DFT results

When Pd9Al2In (Immm) is calculated with PET-MAD-S 1.6 (machine-learned potential), the polycrystalline shear modulus in the Voigt-Reuss-Hill approximation is 51.09 GPa, the VRH Young's modulus is 137.5 GPa, the largest normal-mode wavenumber at the simulation cell's Brillouin-zone center is 234.3 cm-1, the ν (Hill average) is 0.345, the v_L (polycrystal) is 4.567 km/s and the polycrystalline transverse sound velocity is 2.220 km/s. When LaSc5Al4 (P4/mmm) is calculated with PET-OMat-S (machine-learned potential), the polycrystalline shear modulus in the Voigt-Reuss-Hill approximation is 31.41 GPa, the VRH Young's modulus is 79.67 GPa, the single-crystal elastic constant C11 is 77.14 GPa, the single-crystal elastic constant C12 is 50.10 GPa, the single-crystal elastic constant C13 is 51.02 GPa and the single-crystal elastic constant C33 is 61.75 GPa.